First-principles data

With vdW-DF2, we obtain for N_i^0 in La3AgN [Cmcm] (30-atom cell, μi = μi(pure element)) (remark: doubtful: it includes the strain energy of another functional's geometry) a formation energy of -1.56 eV.
With PBEsol, we obtain for MgPd5Al4 [P4/mmm] (remark: without LO-TO splitting) an ω_max(Γ) of 323 cm^-1.
Calculations on Va_Cu^0 in V2PdCu [P4/mmm] (32-atom cell, μi = μi(pure element)) with LDA (remark: doubtful: it includes the strain energy of another functional's geometry) yield a formation energy of 2.21 eV.
Calculations on a (001)-oriented film of ZrIr2Si (about 10 Å thick, orientation given in the ordered crystal's axes, with cobalt in place of the outermost iridium) with PBEsol yield a nearest-neighbor distance averaged over all atoms of 2.396 Å, a thickness between the outermost atoms of 9.231 Å and a distance from a substituted site to the nearest host atom in the film of 2.201 Å.
Calculations on α-rubidium azide [I4/mcm] with PET-OMat-S (machine-learned potential) yield a compression modulus of 18 GPa. In experiments on RbN3 (I4/mcm), the bulk modulus is 24 GPa.
With rVV10, we obtain for a neutral Sn vacancy in U2Ir2Sn [P4/mbm] (30-atom cell) (remark: doubtful) a cell spin magnetic moment of 12.7 Bohr magnetons.
With vdW-DF-cx, we obtain for In5Ga3As3Sb5 [Cm] a calculated E_gap (HOMO-LUMO) of 0.000 eV.
With r2SCAN+rVV10, we obtain for P_S (site 7 of 9) in Hf3Zr2S9Se [P3m1] (substituted fraction x = 1/27) (remark: doubtful: it includes the strain energy of another functional's geometry) a ΔE_sub of 3.06 eV.